Calculated properties

With r2SCAN+rVV10, we obtain for antimony(0001) on top of brookite-type titanium dioxide (110) (remark: this method failed a lab check: a work of adhesion's change between two substrates) a work of separation of 0.340 J m-2, a work of adhesion (capped at twice the metal surface energy) of 0.338 J m-2 and a Young's contact angle of 82.8 °.
Calculations on the iron(110) (Im$\bar{3}$m)/AlGaAs$_{2}$(112) (P$\bar{4}$m2) [zincblende (110)] interface, fit 2 with r2SCAN+rVV10 (remark: this method failed a lab check: work of separation) yield a work of separation of 2.63 J m-2.
With r2SCAN+rVV10, we obtain for C2/c BiO2(100) on P63/mmc WSe2(0001) a work of separation of 0.261 J m-2, a closest atomic contact across the interface of 3.42 Å and an interface dipole potential step ΔV of 0.0400 eV.
With r2SCAN+rVV10, we obtain for the TaRuSb(110) (F$\bar{4}$3m)/boron phosphide (110) (F$\bar{4}$3m) interface a work of separation of 2.76 J m-2, a closest atomic contact across the interface of 2.27 Å and an interface dipole potential step ΔV of -1.24 eV.
Calculations on the ErMg(100) (Pm$\bar{3}$m)/PtIn$_{2}$(111) (Fm$\bar{3}$m) interface, fit 3 with r2SCAN+rVV10 yield a work of separation of 2.68 J m-2, a closest atomic contact across the interface of 2.89 Å and a ΔΦ (ErMg relative to PtIn$_{2}$) of -1.18 eV.
Calculations on P-4m2 InGaP2(100) [zincblende (110)] on P4/nmm BiOI(001), fit 2 with r2SCAN+rVV10 yield a work of separation of 0.264 J m-2, a closest atomic contact across the interface of 3.48 Å and an interface dipole potential step ΔV of 0.450 eV.
With r2SCAN+rVV10, we obtain for P63/mmc Nd(0001) on Fm-3m Th(111) a work of separation of 1.98 J m-2, a closest atomic contact across the interface of 3.27 Å and a ΔΦ (Nd relative to Th) of -0.244 eV.
Calculations on Pm-3m HoRh(111) on F-43m AlAs(100), fit 3 with r2SCAN+rVV10 (remark: this method failed a lab check: work of separation) yield a work of separation of 2.93 J m-2.